We ran PET-OMAD-S (machine-learned potential) on Sb4Se3Te3 [Immm] and found that its lowest q = 0 optical phonon frequency ν_opt (minus sign if imaginary) is -29.70 1/cm.
When Au4ZnGe [Fddd, no. 70] is calculated with DFT-PBEsol, the DOS within ~0.4 eV of E_F is 0.368 states/eV per atom.
We ran DFT-HSE06 on a (100) slab of Ti2PdSi2 [P4/mbm, no. 127] (9.3 Å slab) and found that its DOS within ~0.2 eV of E_F is 0.527 states/eV per atom.
When the point defect Mn(Ni) (next to 6 Fe and 6 Ni) in Fe2Ni7 [P-31m, no. 162] (site fraction 1/21) is calculated with DFT-HSE06 (remark: doubtful: the cells may be in different spin or electronic states, so their differences needn't come from the stated change), the DOS within ~0.4 eV of E_F is 0.280 states/eV per atom, the degree of spin polarisation around E_F is -21.50 %, the net magnetic moment of the simulation cell (spin only) is 40.83 Bohr magnetons and the maximum local spin moment is 3.987 Bohr magnetons.
We ran DFT-PBEsol on SrMnPdAs2 [I-4m2, no. 119] and found that its computed band gap is 0.00 eV.
When the neutral point defect Va(O) (site 2 of 4) in Cs2Li2TiO4 [P-1, no. 2] (36-site supercell) is calculated with PBEsol+DMFT, the largest persistent d-electron local moment in the paramagnet is 0.067 Bohr magnetons and the max. d-shell μ_inst is 1.274 Bohr magnetons.
We ran PET-OMAD-S (machine-learned potential) on the (110) surface of Al2SiTe [I-42d] (10.5 Å film) and found that its E_surf is 0.71 J m⁻².
We ran DFT-r2SCAN on In2AlGaP2As2 [P2] and found that its transverse elastic wave velocity in the polycrystal is 2.918 km/s and its Debye temperature from elastic wave velocities is 334.4 K.
When Au substituting for Ni (5-fold site) in YNi3Si3 [I4/mmm] (1 in 12) is calculated with rMS-RPBEl, the DOS within ~0.4 eV of E_F is 0.358 states/eV per atom.
When Ag2GeTe3 [Cmc2_1, no. 36] is calculated with DFT-r2SCAN (remark: doubtful: the gap is so narrow that the bands may be inverted), the m_e* is 0.06 m0.
When ordered Si0.5Ge0.3Sn0.2 [Cm, no. 8] is calculated with SCAN, the computed max. energy gap near E_F is 0.266 eV and the computed HOMO-LUMO energy gap ΔE_HL is 0.266 eV.
When RbTlIn2I2Cl2 [P2/m, no. 10] is calculated with DFT-PBEsol, the enthalpy of formation is -0.93 eV per atom.
When the point defect Al(Fe) (next to 4 Fe, 2 Pd and 6 Pt) in Fe5Pt4Pd [P2/m, no. 10] (site fraction 1/20) is calculated with PBEsol+DMFT, the largest persistent d-electron local moment in the paramagnet is 2.783 Bohr magnetons and the max. d-shell μ_inst is 2.944 Bohr magnetons.
When the neutral point defect Va(Mn) (next to 12 Mn) in Mn7Fe [Fm-3m, no. 225] (32-site supercell) is calculated with DFT-r2SCAN, the DOS within ~0.4 eV of E_F is 0.790 states/eV per atom, the degree of spin polarisation around E_F is -58.33 % and the maximum local spin moment is 3.932 Bohr magnetons.
When FrZnAs [P-6m2] is calculated with DFT-r2SCAN, the average volume per atom is 31.7 Å3/atom.
We ran DFT-r2SCAN on the point defect Y(Zr) in MgZrNb2O8 [P2, no. 3] (site fraction 1/4) and found that its ΔE_sub is 2.43 eV.
When a sheet of ZrSnSe4 [P2/m, no. 10] (1L) is calculated with r2SCAN+rVV10, the DOS within ~0.2 eV of E_F is 0.146 states/eV per atom.
When the (101) surface of TiPtAu [P4/nmm] (9.3 Å film) is calculated with AM05, the DOS within ~0.2 eV of E_F is 0.721 states/eV per atom.
When the point defect S(Te) (site 4 of 4) in Cd5ZnTe6 [R3, no. 146] (site fraction 1/12) is calculated with DFT-HSE06, the computed max. energy gap near E_F is 1.578 eV and the computed HOMO-LUMO energy gap ΔE_HL is 1.578 eV.
We ran r2SCAN+SOC on a sheet of Ta3Mo3S5NSe6 (small pair separation) (remark: doubtful) and found that its work function Φ is 5.94 eV.
When CsRu2AsP [Cmcm, no. 63] is calculated with DFT-r2SCAN, the average volume per atom is 23.8 Å3/atom.
We ran TM on a (110) slab of TiVAl2 [P4/mmm, no. 123] (9.6 Å slab) and found that its DOS within ~0.2 eV of E_F is 0.770 states/eV per atom.
When the neutral point defect Pd(Ag) (6-fold site) in Ba3Pd2Ag7 [C2/m, no. 12] (36-site supercell) is calculated with DFT-PBEsol, the DOS within ~0.4 eV of E_F is 0.458 states/eV per atom.
We ran rev-vdW-DF2 on a (11-20) slab of MoRuGe [P-6m2, no. 187] (8.4 Å slab) and found that its work function Φ is 4.79 eV.
When IrIn3 [Cmcm, no. 63] is calculated with TM, the DOS within ~0.4 eV of E_F is 0.387 states/eV per atom.
When Cd substituting for In in La3InO6 [Cmc21] (1 in 4) is calculated with DFT-r2SCAN, the ΔE_sub is 2.82 eV.
We ran DFT-PBEsol on a (110) slab of Ra2TlTaO6 [Fm-3m, no. 225] (9.0 Å slab) (remark: doubtful: the cell isn't fully relaxed) and found that its computed band gap is 0.27 eV.
When the point defect Sc(Hf) in HfSi2 [C2/c, no. 15] (site fraction 1/10) is calculated with optPBE-vdW (remark: doubtful: it includes the strain energy of another functional's geometry), the ΔE_sub is -0.29 eV.
We ran DFT-HSE06 on a neutral As vacancy (site 1 of 2) in YScAs2O8 [I-4m2] (36-atom cell) and found that its computed max. energy gap near E_F is 2.165 eV, its computed HOMO-LUMO energy gap ΔE_HL is 0.254 eV, its net magnetic moment of the simulation cell (spin only) is 5 Bohr magnetons and its maximum local spin moment is 0.964 Bohr magnetons.
We ran DFT-HSE06 on γ-MoC [P-6m2, no. 187] and found that its DOS within ~0.4 eV of E_F is 0.171 states/eV per atom.
We ran DFT-PBEsol on Cs2ZnSnTe4 [I-42m, no. 121] and found that its m_e* is 0.36 m0.
When Cd6S4TeSe [C2, no. 5] is calculated with DFT-PBEsol, the average volume per atom is 21.5 Å3/atom.